{"compound": "NiNbP2", "space_group": "P63/mmc", "system": "(10-10) surface, 11.6 Å film", "method": "DFT-r2SCAN", "mean distance to the nearest neighbour [Å]": 2.308, "distance between the film's outermost nuclei [Å]": 10.58, "shortest distance between two atoms [Å]": 2.195}
{"compound": "K2NaInP2", "space_group": "C2/c", "system": "S substituting for P, 1 in 8", "method": "DFT-r2SCAN", "remark": "doubtful: it includes the strain energy of another functional's geometry", "substitution energy [eV]": -0.45}
{"compound": "SnHgAg₂Se₂Te₂", "space_group": "C2, monoclinic", "system": "silver-site cadmium (Cd_{Ag}), 1 in 8", "method": "DFT (LDA)", "remark": "doubtful: it includes the strain energy of another functional's geometry", "substitution energy [eV]": -0.53}
{"compound": "Mn₂Ge(001) surface", "space_group": "I4/mmm, tetragonal", "system": "12.3 Å film", "method": "PBEsol+SOC", "surface energy [J/m²]": 1.08}